Calculated properties

bare Rh(111), I atom (bonded to H, and to 3 Rh of the surface) of intact adsorbed HI, coverage 1.01 per nm²; r2SCAN on r2SCAN+rVV10 geometries (remark: at best metastable, as a reacted form is lower); ground-state Bader charge of I 0.28 e; Bader charge on I in the core-hole state, including the charge of the hole 0.29 e; ΔN_Bader of the adsorbate (core-hole state minus ground state, overestimates charge transfer) 0.93
Pd (palladium) (Fm-3m, #225), Iᵢ, lowest-energy site, I coordinated by 10 Pd, host Pd pushed off lattice sites; DFT (r2SCAN) (remark: run without spin, though r2SCAN would give the crystal moments); QTAIM atomic charge q(I) 0.54 e; Bader atomic volume of iodine 16.5 Å3
Al₃Ni₂ (P-3m1, #164), Iᵢ, alternative local-minimum site for I (6 Al, 4 Ni neighbours, host Al/Ni displaced off lattice), 0.71 Å from the nearest ideal Al position; DFT (r2SCAN); QTAIM atomic charge q(I) -0.72 e; Bader atomic volume of iodine 27.3 Å3